film of Al2Ge2O7(110) on CsGeI3(11-20) / r2SCAN+rVV10 with HSE06 band edges / valence band offset of Al2Ge2O7 with respect to CsGeI3 -2.31 eV / conduction band offset of Al2Ge2O7 with respect to CsGeI3 2.28 eV
film of AuCr on amorphous Al2O3 / r2SCAN with HSE06 band edges (remark: a learned potential made the glass; doubtful) / Schottky barrier Φp 3.80 eV
Fd-3m Si(111) on P6322 BaAl2O4(0001) / r2SCAN+rVV10 / shortest interatomic distance across the interface 1.75 Å
TbHg(100)/MgAs4(100) stack / r2SCAN+rVV10 / shortest interatomic distance across the interface 2.73 Å / interface dipole -0.734 eV
P-3m1 Zr5Te6(11-20) on Pm-3m AuZn(100) / r2SCAN+rVV10 / ideal work of separation (W_sep) 1.95 J m⁻² / shortest interatomic distance across the interface 2.71 Å / work function difference (Zr5Te6 minus AuZn) -1.23 eV
hexagonal CdS(10-10)/Pb3O4(110) stack / r2SCAN+rVV10 / ideal work of separation (W_sep) 0.379 J m⁻² / shortest interatomic distance across the interface 2.23 Å / interface dipole 0.703 eV
PdSe(001)/MoSe2(0001) stack / r2SCAN+rVV10 / ideal work of separation (W_sep) 0.511 J m⁻² / shortest interatomic distance across the interface 2.49 Å / interface dipole 0.577 eV
Fm-3m AgBr(110) on I-42d CuGaSe2(110) / r2SCAN+rVV10 with HSE06 band edges / valence band offset of AgBr with respect to CuGaSe2 -0.969 eV / conduction band offset of AgBr with respect to CuGaSe2 -0.388 eV